{"compound": "methylated amorphous SiO2 (a model of SiOCH), with 2.8 Si-CH3 and 1.4 OH per nm², carrying the product of O-H* + Ru(dmbd)(CO)3 → O-Ru(CO)3(dmbd·H)*", "system": "reaction Ru(CO)3(dmbd·H)* + H2 → RuH(CO)3* + dmbd·H2, surface cell area 1.45 nm², p = 10 Pa", "method": "transition-state theory on optB88-vdW//r2SCAN+rVV10", "remark": "not checked against measurements; a higher saddle may lie on the way; one patch of a glass that a learned potential made; the slab may have a lower form", "log10 of the net rate per site in s⁻¹, ignoring competing reactions (150 °C)": -8.3, "log10 of the net rate per site in s⁻¹, ignoring competing reactions (250 °C)": -6.0, "log10 of the net rate per site in s⁻¹, ignoring competing reactions (350 °C)": -4.4, "log10 of the net rate per site in s⁻¹, ignoring competing reactions (450 °C)": -3.3}
{"compound": "W (110), bare", "system": "reaction MoOCl4 → MoOCl3* + Cl* at a full inhibitor layer of (dimethylamino)trimethylsilane (bound by SiMe3(NMe2) → SiC5H14N* + ½ H2; 2.0 per nm²), less one molecule per cell,, surface cell area 1.48 nm², p = 10 Pa", "method": "transition-state theory on optB88-vdW//r2SCAN+rVV10", "remark": "not checked against measurements; its electronic state is in doubt; with estimated vibrations", "log10 of the net rate per site in s⁻¹, ignoring competing reactions (250 °C)": 4.2, "log10 of the net rate per site in s⁻¹, ignoring competing reactions (400 °C)": 4.1, "log10 of the net rate per site in s⁻¹, ignoring competing reactions (550 °C)": 4.1}